Simulation summary

gaseous VCp, name: (cyclopentadienyl)vanadium; PBE0-D3(BJ)//ωB97X-D3(BJ); vertical ionization energy: 5.70 eV; adiabatic ionization energy: 5.64 eV
gaseous B(SiH3)Cl2, name: dichloro(silyl)borane; PBE0-D3(BJ)//ωB97X-D3(BJ) (remark: not checked against measurements); vertical ionization energy: 10.37 eV; adiabatic ionization energy: 9.54 eV; vertical electron affinity: 0.53 eV; adiabatic electron affinity: 0.91 eV; anion vertical detachment energy: 1.38 eV
gaseous Ru(dmae), name: (2-dimethylaminoethoxo)ruthenium; B2GP-PLYP-D3(BJ)//ωB97X-D3(BJ) (remark: not checked against measurements; a ground state's spin is unsure; spin-contaminated); vertical ionization energy: 5.68 eV; adiabatic ionization energy: 5.61 eV; adiabatic electron affinity: 0.50 eV
gaseous Al(NCO), name: (isocyanato)aluminium; ωB97M-V//ωB97X-D3(BJ) (remark: not checked against measurements); vertical ionization energy: 9.41 eV; adiabatic ionization energy: 9.19 eV
gaseous InMe(NH3), name: ammine(methyl)indium; B2GP-PLYP-D3(BJ)//ωB97X-D3(BJ) (remark: not checked against measurements); vertical ionization energy: 6.79 eV; adiabatic ionization energy: 6.55 eV
gaseous SiEt3Cl, name: chlorotriethylsilane; ωB97M-V//ωB97X-D3(BJ) (remark: not checked against measurements); vertical ionization energy: 9.92 eV; adiabatic ionization energy: 9.07 eV
gaseous Zr(NMe2), name: (dimethylamido)zirconium; ωB97M-V//ωB97X-D3(BJ) (remark: not checked against measurements; a ground state's spin is unsure); vertical ionization energy: 5.84 eV; adiabatic ionization energy (the cation is rearranged): 5.74 eV; adiabatic electron affinity: 0.42 eV
gaseous ScCl2Br, name: bromodichloroscandium; CCSD(T)//ωB97X-D3(BJ) (remark: not checked against measurements); vertical ionization energy: 11.12 eV; adiabatic ionization energy: 10.60 eV; vertical electron affinity: 1.60 eV; adiabatic electron affinity: 1.82 eV; anion vertical detachment energy: 2.11 eV
gaseous MoF3Cl, name: chlorotrifluoromolybdenum; r2SCAN-D4//ωB97X-D3(BJ) (remark: not checked against measurements); vertical ionization energy: 9.30 eV; adiabatic ionization energy: 9.03 eV; vertical electron affinity: 0.88 eV; adiabatic electron affinity: 2.24 eV; anion vertical detachment energy: 3.56 eV
gaseous WCl5(NCMe), name: (acetonitrile)pentachlorotungsten; B2GP-PLYP-D3(BJ)//ωB97X-D3(BJ) (remark: not checked against measurements); vertical ionization energy: 7.71 eV; adiabatic ionization energy: 7.59 eV; vertical electron affinity: 2.60 eV; adiabatic electron affinity: 2.92 eV; anion vertical detachment energy: 3.12 eV
gaseous WFCl5, name: pentachlorofluorotungsten; PBE0-D3(BJ)//ωB97X-D3(BJ) (remark: not checked against measurements); vertical ionization energy: 10.93 eV; adiabatic ionization energy: 10.18 eV; vertical electron affinity: 3.83 eV; adiabatic electron affinity: 4.04 eV; anion vertical detachment energy: 4.22 eV
gaseous Ni(PF3)4, name: tetrakis(trifluorophosphine)nickel; ωB97M-V//ωB97X-D3(BJ) (remark: not checked against measurements; the double hybrid and the other functionals disagree); vertical ionization energy: 9.34 eV; adiabatic ionization energy: 8.30 eV
gaseous YEtCl2, name: dichloro(ethyl)yttrium; CCSD(T)//ωB97X-D3(BJ) (remark: not checked against measurements); vertical ionization energy: 8.99 eV; adiabatic ionization energy: 8.10 eV; vertical electron affinity: 0.70 eV; adiabatic electron affinity (the anion is rearranged): 1.10 eV; anion vertical detachment energy (the anion is rearranged): 1.42 eV
gaseous Si(nPr), name: propylsilicon; CCSD(T)//ωB97X-D3(BJ) (remark: not checked against measurements); vertical ionization energy: 6.96 eV; adiabatic ionization energy: 6.71 eV; vertical electron affinity: 0.79 eV; anion vertical detachment energy: 0.94 eV
gaseous SnEt2Cl, name: chlorodiethyltin; r2SCAN-D4//ωB97X-D3(BJ) (remark: not checked against measurements); vertical ionization energy: 7.59 eV; adiabatic ionization energy: 6.80 eV; vertical electron affinity: 1.50 eV; adiabatic electron affinity: 2.19 eV; anion vertical detachment energy: 2.52 eV
gaseous Ge(vinyl)2, name: divinylgermanium; r2SCAN-D4//ωB97X-D3(BJ) (remark: not checked against measurements); vertical ionization energy: 8.15 eV; adiabatic ionization energy: 7.68 eV; vertical electron affinity: 1.05 eV; adiabatic electron affinity: 1.22 eV; anion vertical detachment energy: 1.21 eV
gaseous MoHCl3, name: trichlorohydridomolybdenum; PBE0-D3(BJ)//ωB97X-D3(BJ) (remark: not checked against measurements); vertical ionization energy: 9.09 eV; adiabatic ionization energy: 8.91 eV; vertical electron affinity: 1.73 eV; adiabatic electron affinity: 2.41 eV; anion vertical detachment energy: 3.06 eV
gaseous CFBr2, name: dibromofluoromethyl radical; PBE0-D3(BJ)//ωB97X-D3(BJ) (remark: not checked against measurements); vertical ionization energy: 8.88 eV; vertical electron affinity: 0.81 eV; adiabatic electron affinity: 2.17 eV; anion vertical detachment energy: 3.35 eV
gaseous SnH(OMe)3, name: hydridotrimethoxotin; r2SCAN-D4//ωB97X-D3(BJ) (remark: not checked against measurements); vertical ionization energy: 9.10 eV; adiabatic ionization energy: 8.90 eV; adiabatic electron affinity: 0.90 eV; anion vertical detachment energy: 2.26 eV
gaseous GeH2, name: germylene; CCSD(T)//ωB97X-D3(BJ); vertical ionization energy: 9.56 eV
gaseous SnH2(NCMe), name: (acetonitrile)dihydridotin; CCSD(T)//ωB97X-D3(BJ) (remark: not checked against measurements); vertical ionization energy: 7.60 eV; adiabatic ionization energy: 7.11 eV; adiabatic electron affinity (the anion is in loosely held pieces): 1.06 eV; anion vertical detachment energy (the anion is in loosely held pieces): 1.60 eV
gaseous W(NH2)3, name: triamidotungsten; PBE0-D3(BJ)//ωB97X-D3(BJ) (remark: not checked against measurements); vertical ionization energy: 7.37 eV; vertical electron affinity: 0.21 eV; adiabatic electron affinity: 0.25 eV; anion vertical detachment energy: 0.24 eV
gaseous Ga(allyl)3, name: tris(allyl)gallium; r2SCAN-D4//ωB97X-D3(BJ) (remark: not checked against measurements); vertical ionization energy: 7.63 eV; adiabatic ionization energy: 7.17 eV; adiabatic electron affinity: 0.72 eV; anion vertical detachment energy: 1.51 eV
gaseous TiCl2(NH2)2, name: diamidodichlorotitanium; B2GP-PLYP-D3(BJ)//ωB97X-D3(BJ) (remark: not checked against measurements); vertical ionization energy: 9.85 eV; vertical electron affinity: 0.69 eV; adiabatic electron affinity: 1.43 eV; anion vertical detachment energy: 1.84 eV
gaseous Hf(iPr)Cl3, name: trichloro(isopropyl)hafnium; B2GP-PLYP-D3(BJ)//ωB97X-D3(BJ) (remark: not checked against measurements); vertical ionization energy: 9.35 eV; adiabatic ionization energy: 8.55 eV; vertical electron affinity: 0.05 eV; adiabatic electron affinity: 0.68 eV; anion vertical detachment energy: 1.72 eV
gaseous AlCpH2, name: (cyclopentadienyl)dihydridoaluminium; PBE0-D3(BJ)//ωB97X-D3(BJ) (remark: not checked against measurements); vertical ionization energy: 8.31 eV; adiabatic ionization energy: 8.12 eV
gaseous SnClBr2, name: dibromochlorotin; B2GP-PLYP-D3(BJ)//ωB97X-D3(BJ) (remark: not checked against measurements); vertical ionization energy: 9.18 eV; adiabatic ionization energy: 8.37 eV; vertical electron affinity: 3.32 eV; adiabatic electron affinity: 4.07 eV; anion vertical detachment energy: 4.46 eV
gaseous HfF4(CO), name: carbonyltetrafluorohafnium; PBE0-D3(BJ)//ωB97X-D3(BJ) (remark: not checked against measurements); vertical ionization energy: 13.62 eV; adiabatic electron affinity: 1.30 eV; anion vertical detachment energy: 2.63 eV
gaseous CrO2(OH)2, name: dihydroxodioxochromium; B2GP-PLYP-D3(BJ)//ωB97X-D3(BJ) (remark: not checked against measurements; the double hybrid and the other functionals disagree; spin-contaminated); vertical ionization energy: 13.61 eV; adiabatic ionization energy: 12.99 eV; adiabatic electron affinity: 1.32 eV; anion vertical detachment energy: 1.83 eV
gaseous LiH, name: lithium hydride; PBE0-D3(BJ)//ωB97X-D3(BJ) (remark: not checked against measurements); vertical ionization energy: 8.00 eV; adiabatic ionization energy (the cation is in loosely held pieces): 7.62 eV; vertical electron affinity: 0.41 eV
gaseous ReO2F2, name: difluorodioxorhenium; ωB97M-V//ωB97X-D3(BJ) (remark: not checked against measurements; unsure, as CCSD(T) disagrees); vertical ionization energy: 10.39 eV
gaseous ReF3, name: rhenium trifluoride; PBE0-D3(BJ)//ωB97X-D3(BJ) (remark: not checked against measurements); vertical ionization energy: 8.93 eV; adiabatic ionization energy: 8.81 eV; vertical electron affinity: 0.88 eV; adiabatic electron affinity: 1.83 eV; anion vertical detachment energy: 2.11 eV